Computed values

compound; symmetry; system; method; remark; result; expt.
ordered MoS1.25Se0.75; P3m1; -; GGA-PBE; -; "theoretical largest Eg near the Fermi energy 0.485 eV; theoretical ε(lowest unoccupied) − ε(highest occupied) 0.485 eV"; -
ordered CdS0.5Te0.5; P3m1; neutral S vacancy (VS), under -0.75% of biaxial strain in the (0001) plane (on the ordered crystal's own axes), 36-atom cell, from the pure elements; PBEsol+D3(BJ); doubtful: it includes the strain energy of another functional's geometry; E_form 3.09 eV; -
CNNaO; R3m; neutral N vacancy (VN), 52-atom cell, from the pure elements; r²SCAN+D4; doubtful: it includes the strain energy of another functional's geometry; E_form 3.66 eV; -
ordered WS1.5Se0.5; Cm; two-dimensional crystal, 1 layer; PBE+D3(BJ); -; cleavage energy 0.56 J/m²; -
B1 aluminium nitride; -; (001) surface, 10.1 Å film; PBE0@PBE; -; theoretical bandgap energy 5.14 eV; bulk AlN (wurtzite, P63mc): band gap 6.2 eV (300 K, direct)
NiAs-type titanium monosulphide; -; (10-10) surface, 11.3 Å film; GGA-PBE; -; work function 3.96 eV; -
ordered InSe0.75S0.25; C2/m; Pb replacing In (PbIn) (site 4 of 4), 6.25% Pb; PBEsol+D3; doubtful: the moment doesn't fit the electron count, so bands are partly filled on this k-mesh; "total spin magnetic moment of the cell 0.717 μB; largest on-site spin moment 0.162 μB"; -
LaNbOPb2S5; Pmm2; -; GGA-PBEsol; -; "ρ 5.412 g cm⁻³; mean nearest-neighbour (NN) spacing 2.448 angstrom; lattice parameter a 3.958 angstrom; unit-cell parameter b 8.924 angstrom; length of lattice vector c 7.145 angstrom; average O nearest-neighbor distance 1.979 angstrom"; -
Se8TaTi3; P-3m1; neutral Ti vacancy (VTi) (site 2 of 2), 36-atom cell, from the pure elements; PBE+D3(BJ); -; E_form 5.87 eV; -
Mo2TaW; Cmm2; (010) surface, 4.6 Å film; GGA-PBE; -; "mean nearest-neighbour (NN) spacing 2.585 angstrom; film thickness measured between the outermost atomic centers 2.384 angstrom; shortest interatomic contact 2.504 angstrom"; -
Sb2Te3 (antimony tritelluride); Pnma; two-dimensional crystal, 3 layers; PBE+D3(BJ); -; CBM depth below vacuum 4.19 eV; -
Ta2NbGe6; C222; (001) surface, 13.6 Å film; r²SCAN; doubtful: it includes the strain energy of another functional's geometry; specific surface energy 1.91 J/m²; -
ZnTe (zinc telluride); I-4m2; Cl replacing Te (ClTe), under +1.2% of biaxial strain in the (001) plane, 25% Cl; PBE0; -; theoretical ε(lowest unoccupied) − ε(highest occupied) 0.000 eV; -
BiSeCl; Pnma; (001) surface, 11.7 Å film; HSE06@PBE; -; CBM depth below vacuum 4.16 eV; -
CoIn2Na3O6; C2/m; -; r²SCAN; -; "lattice parameter a 5.427 angstrom; unit-cell parameter b 9.398 angstrom; length of lattice vector c 5.655 angstrom; ρ 5.511 g cm⁻³; mean nearest-neighbour (NN) spacing 2.104 angstrom; lattice parameter β (conventional cell) 108.6 degrees"; -
rock salt barium monosulfide; Fm-3m; neutral Li at an interstitial site (Li_i), 32-atom cell; revPBE; doubtful; "total spin magnetic moment of the cell 0.247 μB; largest on-site spin moment 0.002 μB"; -
KFeS2 (potassium iron disulfide); C2/c; Sb replacing S (SbS), 1 in 16; GGA-PBE; -; "lattice parameter a 7.128 angstrom; unit-cell parameter b 11.54 angstrom; length of lattice vector c 5.318 angstrom; average bond length at the dopant site (2 nearest neighbors) 2.521 angstrom; relative change in mean atomic volume 1.313 %"; -
orthorhombic lanthanum scandium oxide; Pnma; Ti replacing Sc (TiSc), 12.5% Ti; GGA-PBEsol; -; "total spin magnetic moment of the cell 1 μB; largest on-site spin moment 0.499 μB"; -
W2Mo2S7Se; Pm; neutral S-on-Mo antisite (next to 6 S), 24-atom cell; r²SCAN+rVV10; -; "theoretical largest Eg near the Fermi energy 0.381 eV; theoretical ε(lowest unoccupied) − ε(highest occupied) 0.111 eV"; -
B2 caesium hydride; -; -; PBE0@PBE; -; "theoretical largest Eg near the Fermi energy 4.213 eV; theoretical ε(lowest unoccupied) − ε(highest occupied) 4.213 eV"; CsH (Fm-3m): band gap 4.4 eV (at zero pressure)
CoNi; P-6m2; -; r²SCAN; -; total magnetic moment per atom 1.28 Bohr magnetons per atom; CoNi (Fm-3m): saturation moment per atom 1.2 μB (extrapolated to 0 K and infinite field, magnetic induction)
CoOPtSe; R3m; (11-20) surface, 9.4 Å film; revPBE; -; work function 4.60 eV; -
Co3Cu3Fe2; P4mm; neutral Co vacancy (VCo) (next to 4 Co, 4 Cu and 4 Fe), 32-atom cell, from the pure elements; PET-OMat-S (machine-learned potential); -; E_form 1.49 eV; -
MgI2O6; P3; -; PBE+D3(BJ); -; "lattice parameter a 5.587 angstrom; length of lattice vector c 4.707 angstrom"; -